Compound  Case  Theory  Remark  Result
the reaction HCN* → CN* + H* on Ir(211)  -  RPBE//rev-vdW-DF2  -  transition-state energy relative to the adsorbed reactant 0.81 eV; saddle-point energy with respect to the gaseous reactant -0.61 eV
the reaction AlCl3* → AlCl2* + Cl* on Al/Co-terminated CoAl(110)  -  rev-vdW-DF2  this method missed its lab check; it probably has a faster way to split; DFT didn't follow the whole path  transition-state energy relative to the adsorbed reactant 0.35 eV; saddle-point energy with respect to the gaseous reactant -1.60 eV
SiF3I(ads) → SiF2I(ads) + F(ads) on C54-TiSi2(131) (Si/Ti termination, a < b < c)  -  r2SCAN+rVV10//rev-vdW-DF2  the same calculation in rev-vdW-DF2 missed its lab check; DFT didn't follow the whole path  transition-state energy relative to the adsorbed reactant 0.44 eV; saddle-point energy with respect to the gaseous reactant -0.51 eV
reaction CH2NH(a) → CHNH(a) + H(a) on RhSi(011) in the MnP structure with Si termination (axes b < a < c)  -  rev-vdW-DF2  this method missed its lab check  transition-state energy relative to the adsorbed reactant 0.70 eV; saddle-point energy with respect to the gaseous reactant -0.80 eV
Al(N(CH3)2)(C2H5)2(ad) dissociation to Al(C2H5)2(ad) + N(CH3)2(ad) over Al3Ti(110) (Al termination)  -  optB88-vdW//rev-vdW-DF2  the same calculation in rev-vdW-DF2 missed its lab check  transition-state energy relative to the adsorbed reactant 1.02 eV; saddle-point energy with respect to the gaseous reactant -0.88 eV
dissociation of adsorbed AlF into adsorbed Al and F on Ru(0001)  -  RPBE//rev-vdW-DF2  -  transition-state energy relative to the adsorbed reactant 2.05 eV; saddle-point energy with respect to the gaseous reactant -0.49 eV
MoSi2(112) surface reaction cyclo[CH2CH2CH2CH2CH2CH]* → cyclo[CH2CH2CH2CH2CHCH]* + H* (tetragonal crystal structure, silicon termination)  -  optB88-vdW//rev-vdW-DF2  the same calculation in rev-vdW-DF2 missed its lab check  transition-state energy relative to the adsorbed reactant 1.80 eV
the reaction SiF2I2* → SiFI2* + F* on Si-terminated CoSi2(111)  -  optB88-vdW//rev-vdW-DF2  the same calculation in rev-vdW-DF2 missed its lab check; the path may rise further; only an estimate, as no saddle converged  transition-state energy relative to the adsorbed reactant 1.02 eV; saddle-point energy with respect to the gaseous reactant 0.43 eV
the reaction C2H2* → CHC* + H* on Mo(321)  -  optB88-vdW//rev-vdW-DF2  the same calculation in rev-vdW-DF2 missed its lab check  transition-state energy relative to the adsorbed reactant 0.79 eV; saddle-point energy with respect to the gaseous reactant -2.88 eV
CH3CH(CH3)NC(CH3)NC(CH)CH3(a) → CH3CH(CH3)NC(CH3)N(a) + CH3CCH(a), CoSi(100), Co/Si termination  -  optB88-vdW//rev-vdW-DF2  the same calculation in rev-vdW-DF2 missed its lab check  transition-state energy relative to the adsorbed reactant 0.47 eV
reaction Ta(N(CH3)2)3(NH3)* → Ta(HN(CH3)2)(N(CH3)2)2(NH2)* on N-terminated ε-TaN(10-11)  -  r2SCAN+rVV10//rev-vdW-DF2  the same calculation in rev-vdW-DF2 missed its lab check  transition-state energy relative to the adsorbed reactant 0.85 eV
the reaction TiHNF* → TiHN* + F* on N/Ti-terminated TiN(100)  -  r2SCAN+rVV10//rev-vdW-DF2  the same calculation in rev-vdW-DF2 missed its lab check  transition-state energy relative to the adsorbed reactant 2.03 eV
the reaction SiH2N(CH3)2* → SiHN(CH3)2* + H* on Si-terminated Mo5Si3(110)  -  r2SCAN+rVV10//rev-vdW-DF2  the same calculation in rev-vdW-DF2 missed its lab check; the barrier may be too low, as DFT didn't follow the whole path  transition-state energy relative to the adsorbed reactant 0.68 eV
reaction CH4* → CH3* + H* on Al-terminated θ-CuAl2(001) precovered with 8.2 CH3 per nm²  surface cell area 1.46 nm²  r2SCAN+rVV10//rev-vdW-DF2  the same calculation in rev-vdW-DF2 missed its lab check on clean surfaces' barriers; the surface itself rearranges  transition-state energy relative to the adsorbed reactant 2.37 eV; saddle-point energy with respect to the gaseous reactant 2.23 eV; ΔETS relative to the clean surface (gas-phase reference for both) 0.96 eV
AlH(CH3)2(a) → AlH(CH3)(a) + CH3(a), RhAl(110), Al/Rh termination  -  r2SCAN+rVV10//rev-vdW-DF2  the same calculation in rev-vdW-DF2 missed its lab check; a bond is so stretched that an adsorbate may be little more than its pieces; only an estimate, as no saddle converged  transition-state energy relative to the adsorbed reactant 0.14 eV
the reaction HN(CH3)2* → N(CH3)2* + H* on Si-terminated tetragonal WSi2(112)  -  rev-vdW-DF2  this method missed its lab check  transition-state energy relative to the adsorbed reactant 0.97 eV; saddle-point energy with respect to the gaseous reactant -0.47 eV
elementary step SiCl2I* → SiCl2* + I* at the Ni/Si-terminated (111) surface of NiSi  -  RPBE//rev-vdW-DF2  -  transition-state energy relative to the adsorbed reactant 0.14 eV
CH_ad → Cad + H_ad on the (211) surface of Rh  -  r2SCAN+rVV10//rev-vdW-DF2  the same calculation in rev-vdW-DF2 missed its lab check; the slab's lower magnetic state isn't used  transition-state energy relative to the adsorbed reactant 0.72 eV
decomposition step of surface-bound cyclic C(CH3)CH2CH2CH2CH to cyclic C(CH3)CH2CH2CHCH plus adsorbed H on Pt(111)  -  rev-vdW-DF2  this method missed its lab check  transition-state energy relative to the adsorbed reactant 0.67 eV; saddle-point energy with respect to the gaseous reactant -0.91 eV
the reaction CH2C* → CHC* + H* on Al-terminated RuAl(100)  -  r2SCAN+rVV10//rev-vdW-DF2  the same calculation in rev-vdW-DF2 missed its lab check  transition-state energy relative to the adsorbed reactant 1.03 eV
surface reaction AlFI3* → AlFI2* + I* on the Al-terminated γ-TiAl(110) surface  -  RPBE//rev-vdW-DF2  -  transition-state energy relative to the adsorbed reactant 0.60 eV
cyclo[C(CH2CH3)(SiI)CHCHCHCH](ad) → C2H5C5H4(ad) + SiI(ad) step on the Si termination of IrSi(011) (unit cell with b < a < c)  -  rev-vdW-DF2  this method missed its lab check  transition-state energy relative to the adsorbed reactant 0.97 eV
H2* dissociation to 2 H* on Ni(111)  -  optB88-vdW//rev-vdW-DF2  the same calculation in rev-vdW-DF2 missed its lab check; it probably has a faster way to split  transition-state energy relative to the adsorbed reactant 0.10 eV; saddle-point energy with respect to the gaseous reactant -0.09 eV
dissociation of adsorbed RuCl(CO)2 into adsorbed Ru(CO)2 and adsorbed Cl on the Ru/Si-terminated (110) surface of CsCl-type RuSi  -  r2SCAN+rVV10//rev-vdW-DF2  the same calculation in rev-vdW-DF2 missed its lab check; the saddle is mainly another motion than the bond's breaking  transition-state energy relative to the adsorbed reactant 0.38 eV